{"formula": "RaH2Br4", "sg": "Fdd2, No. 43", "xc": "r2SCAN+rVV10", "electric field gradient Vzz at Ra [×10²¹ V/m²]": -15.8, "Ra quadrupolar asymmetry parameter ηQ": 0.14, "electric field gradient Vzz at H [×10²¹ V/m²]": 0.88, "H quadrupolar asymmetry parameter ηQ": 0.04, "size of the H NMR quadrupolar coupling CQ [MHz]": 0.061, "highest H NQR frequency [MHz]": 0.046}
{"formula": "Cs4NaPa3Se8 (cesium sodium protactinium selenide)", "sg": "R-3m, No. 166", "xc": "r2SCAN+rVV10", "electric field gradient Vzz at Na [×10²¹ V/m²]": 0.24, "Na quadrupolar asymmetry parameter ηQ": 0.20, "size of the Na NMR quadrupolar coupling CQ [MHz]": 0.605, "highest Na NQR frequency [MHz]": 0.304}
{"formula": "Na4PbO4 (sodium orthoplumbate)", "sg": "P-1, No. 2", "xc": "r²SCAN", "electric field gradient Vzz at Pb [×10²¹ V/m²]": -13.2, "Pb quadrupolar asymmetry parameter ηQ": 0.26}
{"formula": "tetragonal triuranium silicide", "xc": "r²SCAN", "electric field gradient Vzz at Si [×10²¹ V/m²]": -0.14, "Si quadrupolar asymmetry parameter ηQ": 0.00}
{"formula": "Sr2PtZn3Ga4", "sg": "P-4m2", "xc": "r²SCAN", "electric field gradient Vzz at Sr [×10²¹ V/m²]": -0.86, "Sr quadrupolar asymmetry parameter ηQ": 0.17, "size of the Sr NMR quadrupolar coupling CQ [MHz]": 6.33, "highest Sr NQR frequency [MHz]": 1.05}
{"formula": "C16H8BrClF3NO", "sg": "P-1, No. 2", "xc": "r2SCAN+rVV10", "electric field gradient Vzz at O [×10²¹ V/m²]": 13.7, "O quadrupolar asymmetry parameter ηQ": 0.15, "size of the O NMR quadrupolar coupling CQ [MHz]": 8.49, "highest O NQR frequency [MHz]": 2.54, "electric field gradient Vzz at N [×10²¹ V/m²]": -7.97, "N quadrupolar asymmetry parameter ηQ": 0.09}
{"formula": "FeZrI6 (iron zirconium iodide)", "sg": "P-31m, No. 162", "xc": "r2SCAN+U+rVV10", "electric field gradient Vzz at Fe [×10²¹ V/m²]": -18.4, "Fe quadrupolar asymmetry parameter ηQ": 0.00, "electric field gradient Vzz at Zr [×10²¹ V/m²]": -0.35, "Zr quadrupolar asymmetry parameter ηQ": 0.01, "size of the Zr NMR quadrupolar coupling CQ [MHz]": 1.49, "highest Zr NQR frequency [MHz]": 0.446}
{"formula": "Ni-Zn-Al compound NiZn2Al", "sg": "P6_3/mmc, No. 194", "xc": "r²SCAN", "electric field gradient Vzz at Ni [×10²¹ V/m²]": -2.76, "Ni quadrupolar asymmetry parameter ηQ": 0.00, "size of the Ni NMR quadrupolar coupling CQ [MHz]": 10.8, "highest Ni NQR frequency [MHz]": 5.41, "electric field gradient Vzz at Zn [×10²¹ V/m²]": -2.66, "Zn quadrupolar asymmetry parameter ηQ": 0.00}
{"formula": "FrGdSe2 (francium gadolinium selenide)", "sg": "R-3m, No. 166", "xc": "r2SCAN+rVV10", "electric field gradient Vzz at Fr [×10²¹ V/m²]": -37.6, "Fr quadrupolar asymmetry parameter ηQ": 0.00, "electric field gradient Vzz at Gd [×10²¹ V/m²]": 3.83, "Gd quadrupolar asymmetry parameter ηQ": 0.01, "size of the Gd NMR quadrupolar coupling CQ [MHz]": 117, "highest Gd NQR frequency [MHz]": 58.7}
{"formula": "TlMgSbTe3", "sg": "P21/m", "xc": "r2SCAN+rVV10", "electric field gradient Vzz at Tl [×10²¹ V/m²]": 6.77, "Tl quadrupolar asymmetry parameter ηQ": 0.17, "electric field gradient Vzz at Mg [×10²¹ V/m²]": 0.31, "Mg quadrupolar asymmetry parameter ηQ": 0.03, "size of the Mg NMR quadrupolar coupling CQ [MHz]": 1.49, "highest Mg NQR frequency [MHz]": 0.447}
{"formula": "Ag-Zn-Al compound AgZnAl2", "sg": "R-3m, No. 166", "xc": "r²SCAN", "electric field gradient Vzz at Ag [×10²¹ V/m²]": -2.63, "Ag quadrupolar asymmetry parameter ηQ": 0.00, "electric field gradient Vzz at Zn [×10²¹ V/m²]": -4.90, "Zn quadrupolar asymmetry parameter ηQ": 0.00, "size of the Zn NMR quadrupolar coupling CQ [MHz]": 14.5, "highest Zn NQR frequency [MHz]": 4.34}
{"formula": "Y2TiRh2", "sg": "C2/c", "xc": "r²SCAN", "electric field gradient Vzz at Y [×10²¹ V/m²]": 3.72, "Y quadrupolar asymmetry parameter ηQ": 0.87, "electric field gradient Vzz at Ti [×10²¹ V/m²]": -3.22, "Ti quadrupolar asymmetry parameter ηQ": 0.30, "size of the Ti NMR quadrupolar coupling CQ [MHz]": 19.3, "highest Ti NQR frequency [MHz]": 4.09}
{"formula": "Ba-Rh-Ag compound Ba2RhAg", "sg": "P2_1/m, No. 11", "xc": "r²SCAN", "electric field gradient Vzz at Rh [×10²¹ V/m²]": 5.31, "Rh quadrupolar asymmetry parameter ηQ": 0.26, "electric field gradient Vzz at Ag [×10²¹ V/m²]": 10.1, "Ag quadrupolar asymmetry parameter ηQ": 0.70}
{"formula": "ZnInSnSe4", "sg": "Imma", "xc": "r2SCAN+rVV10", "electric field gradient Vzz at Zn [×10²¹ V/m²]": 0.69, "Zn quadrupolar asymmetry parameter ηQ": 0.23, "size of the Zn NMR quadrupolar coupling CQ [MHz]": 2.03, "highest Zn NQR frequency [MHz]": 0.602, "electric field gradient Vzz at In [×10²¹ V/m²]": 1.66, "In quadrupolar asymmetry parameter ηQ": 0.36}
{"formula": "Ta4FeSi (tantalum iron silicide)", "sg": "P4/mcc, No. 124", "xc": "r²SCAN", "electric field gradient Vzz at Ta [×10²¹ V/m²]": 12.1, "Ta quadrupolar asymmetry parameter ηQ": 0.25, "size of the Ta NMR quadrupolar coupling CQ [MHz]": 926, "highest Ta NQR frequency [MHz]": 197, "electric field gradient Vzz at Fe [×10²¹ V/m²]": 2.04, "Fe quadrupolar asymmetry parameter ηQ": 0.00}
{"formula": "La2PtO4 (lanthanum platinum oxide)", "sg": "Cmce, No. 64", "xc": "r²SCAN", "electric field gradient Vzz at La [×10²¹ V/m²]": 10.3, "La quadrupolar asymmetry parameter ηQ": 0.03, "size of the La NMR quadrupolar coupling CQ [MHz]": 51.1, "highest La NQR frequency [MHz]": 10.9}